Task: estimate the r2SCAN+rVV10 result for Sb(01-15)/Mo<sub>5</sub>Si<sub>3</sub>(110).
Answer: work of separation 2.22 J/m^2, shortest distance across the interface 2.62 Å and junction contact potential -0.283 eV

Task: estimate the r2SCAN+rVV10 with HSE06 band edges result for BaH<sub>2</sub>(011)/KCl(100).
Answer: valence-band offset (BaH<sub>2</sub> minus KCl) 2.31 eV and conduction-band offset (BaH<sub>2</sub> minus KCl) -0.402 eV

Q: What does r2SCAN+rVV10 with HSE06 band edges give for P63/mmc MoTe2(0001) on R-3m RbLaO2(0001)?
A: The valence-band offset (MoTe<sub>2</sub> minus RbLaO<sub>2</sub>) is -0.127 eV and the conduction-band offset (MoTe<sub>2</sub> minus RbLaO<sub>2</sub>) is -3.66 eV.

Q: What does r2SCAN+rVV10 give for a MoTe<sub>2</sub>/PtTeS van der Waals heterostructure (remark: unreliable, as it has next to no gap)?
A: The binding energy between the layers is 17.3 meV Å⁻², the interlayer distance d is 3.46 Å and the interfacial dipole is -0.495 eV.

Q: What does r2SCAN+rVV10 with HSE06 band edges give for K<sub>2</sub>MgH<sub>4</sub>(001)/BaSnO<sub>3</sub>(110), coincidence cell 2?
A: The valence-band offset (K<sub>2</sub>MgH<sub>4</sub> minus BaSnO<sub>3</sub>) is 2.36 eV and the conduction-band offset (K<sub>2</sub>MgH<sub>4</sub> minus BaSnO<sub>3</sub>) is 4.38 eV.

Task: estimate the r2SCAN+rVV10 with HSE06 band edges result for Pd(111) on PbWO<sub>4</sub>(001).
Answer: n-SBH 2.15 eV

Q: What does r2SCAN+rVV10 with HSE06 band edges give for Fm-3m NaCl(100) on P4/nmm TmOI(001) (remark: 4f levels left out)?
A: The valence-band offset (NaCl minus TmOI) is -0.953 eV and the conduction-band offset (NaCl minus TmOI) is 1.72 eV.

Q: What does r2SCAN+rVV10 with HSE06 band edges give for InGa<sub>3</sub>N<sub>4</sub>(010) [wurtzite (11-20)]/Sr<sub>4</sub>As<sub>2</sub>O(001)?
A: The valence-band offset (InGa<sub>3</sub>N<sub>4</sub> minus Sr<sub>4</sub>As<sub>2</sub>O) is -1.33 eV and the conduction-band offset (InGa<sub>3</sub>N<sub>4</sub> minus Sr<sub>4</sub>As<sub>2</sub>O) is -0.895 eV.

Task: estimate the r2SCAN+rVV10 result for ScSi(010)/ZnGeAs<sub>2</sub>(110) (remark: this method failed a lab check: work of separation).
Answer: work of separation 1.55 J/m^2

Task: estimate the r2SCAN+rVV10 result for V<sub>2</sub>AlC(0001)/Zn<sub>2</sub>SiO<sub>4</sub>(21-31) (remark: this method failed a lab check: work of separation).
Answer: work of separation 2.62 J/m^2

Q: What does HSE06 with r2SCAN's spin-orbit shift give for a CdI<sub>2</sub>/BiTeI van der Waals heterostructure?
A: The calculated band gap E<sub>g</sub> of BiTeI is 1.17 eV and the calculated band gap E<sub>g</sub> of CdI<sub>2</sub> is 3.12 eV.

Task: estimate the r2SCAN+rVV10 with HSE06 band edges result for a PtSn(10-10)/CaZrO<sub>3</sub>(010) Schottky contact, coincidence cell 2 (remark: this method failed a lab check: a barrier's change between two metals on one substrate).
Answer: n-SBH 1.82 eV and p-SBH 3.81 eV